Computed values

formula & system & functional & remark & result \\
\hline
tetragonal (P42/nmc) ZrO2 with N on 3.12% of the anion sites and F on 3.12% of the anion sites & Zr32O60N2F2 supercell, zero stress & r2SCAN & not checked against measurements & shortest edge length of the pseudo-cubic unit cell 5.104 Å; intermediate axis length of the pseudocubic unit cell 5.104 Å; largest of the three pseudocubic cell lengths 5.235 Å \\
unsupported 8-cation-layer ZrO2 (112) slab cleaved from the tetragonal P42/nmc phase & indexed with a = 3.6 Å, b = 3.6 Å, c = 5.2 Å, coverage of 1 NH3 per 37 Å² on each surface & r²SCAN on r²SCAN+rVV10 geometries & not checked against measurements & relative energy of the parent bulk polymorph, referenced to bulk monoclinic P21/c 79.8 meV per cation \\